Calculated properties

PBEsol on r2SCAN+rVV10 geometries run on a shorted capacitor of tetragonal (P4mm) PbZr0.5Ti0.5O3 (001) between V(001) electrodes, 16 cation planes thick, ending in (Zr,Ti)O2 below and PbO above, ordered alloy, bcc V strained to fit the film, single domain (remark: not checked against measurements; the electrode is strained by up to 5.3%; a band edge is near the Fermi level in r2SCAN+rVV10, so carriers may spill into the film; an interface reacted; carriers spilled into the film in r2SCAN+rVV10, so barriers and fields reflect a pinned band edge, not the interface) finished: difference in average electron barrier height of the two interfaces (polarization up minus down) = -0.08 eV
RPBE on r2SCAN+rVV10 geometries run on ferroelectric Pca2_1 Hf0.5Zr0.5O2(001) film sandwiched between O-terminated RuO2(100) electrodes under short-circuit conditions, 8 cation planes thick, ordered alloy, rutile RuO2 strained to fit the film, abrupt single-domain model, polarization counted from cubic fluorite, with 1/2 O removed and 1/2 F added for each outermost cation at its top interface (remark: not checked against measurements; an electrode reconstructed; sensitive to spin) finished: difference in average electron barrier height of the two interfaces (polarization up minus down) = 0.30 eV
LDA on r2SCAN+rVV10 geometries run on wurtzite-type Al0.67Sc0.33N(0001) capacitor with Ti-terminated TiN(111) electrodes at zero bias, 8 cation planes thick, ordered alloy with zigzag chains of the rarer cation, rock-salt TiN strained to fit the film, single domain, with Mg in place of all the outermost cations at its top interface (remark: not checked against measurements; the electrode is strained by up to 5.6%; an interface reacted) finished: difference in average electron barrier height of the two interfaces (polarization up minus down) = -0.75 eV, energy difference between polarization states (up minus down) = 0.02 J/m^2
TASK on r2SCAN+rVV10 geometries run on short-circuited RuAl(110)/Hf0.5Zr0.5O2(001)/RuAl(110) capacitor with a ferroelectric Pca2_1 film, 8 cation planes thick, ordered alloy, CsCl-type RuAl strained to fit the film, abrupt single-domain model, polarization counted from cubic fluorite, with 1/2 O removed for each outermost cation at its top interface (remark: not checked against measurements) finished: difference in average electron barrier height of the two interfaces (polarization up minus down) = 0.06 eV
r2SCAN+rVV10 run on a shorted capacitor of wurtzite Al0.67Sc0.33N (0001) on Pt(111) and under W(110), 8 cation planes thick, ordered alloy with zigzag chains of the rarer cation, fcc Pt and bcc W strained to fit the film, abrupt single-domain model (remark: not checked against measurements; an electrode reconstructed) finished: difference in average electron barrier height of the two interfaces (polarization up minus down) = 0.00 eV, energy difference between polarization states (up minus down) = 1.81 J/m^2, V_TE at which both polarities are equally favorable in energy (first-order estimate) = -0.83 V
r2SCAN+rVV10 run on Ag(001)/P4mm-PbZr0.5Ti0.5O3(001)/Ag(001) junction in short circuit, 16 cation planes thick, ending in (Zr,Ti)O2 below and PbO above, ordered alloy, fcc Ag strained to fit the film, single domain (remark: not checked against measurements; sensitive to the k-mesh; an interface reacted) finished: difference in average electron barrier height of the two interfaces (polarization up minus down) = 0.70 eV
r2SCAN+rVV10 run on shorted capacitor of wurtzite Al0.67Sc0.33N (0001) on Pt(111) and under W-ended WN(0001), 8 cation planes thick, ordered alloy with zigzag chains of the rarer cation, fcc Pt and NiAs-type WN strained to fit the film, abrupt single-domain model (remark: not checked against measurements) finished: difference in average electron barrier height of the two interfaces (polarization up minus down) = 0.16 eV, energy difference between polarization states (up minus down) = 1.97 J/m^2, V_TE at which both polarities are equally favorable in energy (first-order estimate) = -0.89 V
TASK on r2SCAN+rVV10 geometries run on polar Pca2_1 Hf0.5Zr0.5O2(001) slab between the (110) faces of two molybdenum electrodes shorted together, 8 cation layers thick, ordered cation sublattice, bcc Mo matched to the film's in-plane cell, single-domain model with abrupt interfaces, polarization taken relative to cubic fluorite, Ru-substituted first electrode plane at the top interface (remark: not checked against measurements; an electrode reconstructed) finished: difference in average electron barrier height of the two interfaces (polarization up minus down) = 0.52 eV
LDA on r2SCAN+rVV10 geometries run on shorted capacitor of polar (Pca21) Hf0.5Zr0.5O2 (001) on Ti-ended TiN(111) and under Ir(111), 8 cation planes thick, ordered alloy, rock-salt TiN and fcc Ir strained to fit the film, abrupt single-domain model, polarization counted from cubic fluorite (remark: not checked against measurements; the top electrode is strained by up to 6.9%) finished: difference in average electron barrier height of the two interfaces (polarization up minus down) = 0.68 eV, energy difference between polarization states (up minus down) = -1.86 J/m^2
r2SCAN+rVV10 run on ferroelectric Pca2_1 Hf0.5Zr0.5O2(001) film sandwiched between Ti-terminated TiN(111) electrodes under short-circuit conditions, 8 cation planes thick, ordered alloy, rock-salt TiN strained to fit the film, abrupt single-domain model, polarization counted from cubic fluorite, with Mo in place of the metal of the electrode's first plane at its top interface (remark: not checked against measurements) finished: difference in average electron barrier height of the two interfaces (polarization up minus down) = 0.59 eV, energy difference between polarization states (up minus down) = -1.09 J/m^2, V_TE at which both polarities are equally favorable in energy (first-order estimate) = 1.02 V
r2SCAN+rVV10 run on short-circuited Rh(111)/Hf0.5Zr0.5O2(111)/Rh(111) capacitor with the film in the ferroelectric Pca2_1 phase, 6 cation planes thick, ordered alloy, fcc Rh strained to fit the film, abrupt single-domain model, polarization counted from cubic fluorite, with 1/2 O added for each outermost cation at its top interface (remark: not checked against measurements) finished: difference in average electron barrier height of the two interfaces (polarization up minus down) = 0.08 eV, energy difference between polarization states (up minus down) = -0.52 J/m^2, V_TE at which both polarities are equally favorable in energy (first-order estimate) = 0.76 V
r2SCAN+rVV10 run on Au(001)/P4mm-PbZr0.5Ti0.5O3(001)/Au(001) junction in short circuit, 16 cation planes thick, ending in (Zr,Ti)O2 below and PbO above, ordered alloy, fcc Au strained to fit the film, abrupt single-domain model (remark: not checked against measurements; sensitive to the k-mesh) finished: difference in average electron barrier height of the two interfaces (polarization up minus down) = -0.10 eV